With harmonic transition-state theory on RPBE//rev-vdW-DF2, we obtain for the surface reaction SiCl4(ad) → SiCl3(ad) + Cl(ad) on the Si termination of tetragonal MoSi2(112) in the presence of preadsorbed Si (16.9 atoms per nm²) (A = 1.24 nm²) (remark: the layer has a lower arrangement that the search missed; the surface itself rearranges; counts from the reactant's rearranged layer; DFT didn't follow the whole path; may be too fast, as any rise to the separated fragments isn't counted) a base-10 logarithm of the reactive sticking coefficient at 300 °C of -8.9.
With binary-encounter-Bethe (BEB) theory on G0W0 levels//ωB97X-D3(BJ), we obtain for gaseous AuCl3 (name: gold trichloride) (remark: not checked against measurements) a total ionization cross section at an incident electron energy of 100 eV of 15.2 Å², a total ionization cross section at an incident electron energy of 200 eV of 12.1 Å², a total ionization cross section at an incident electron energy of 500 eV of 7.09 Å² and a total ionization cross section at an incident electron energy of 1000 eV of 4.30 Å².